{"compound": "H-passivated 4H-SiC(0001) with one H atom per top-layer Si", "system": "reaction Si-H* + HfCl4 → Si-Cl* + HfHCl3, A = 0.98 nm², P = 10 Pa", "method": "transition-state theory on optB88-vdW//r2SCAN+rVV10", "remark": "r2SCAN+rVV10 missed its lab check on sticking probabilities; on the hexagonally stacked one of this polytype's two terraces; other bonds change too", "log10 of the reverse rate constant in s⁻¹ (250 °C)": 9.1}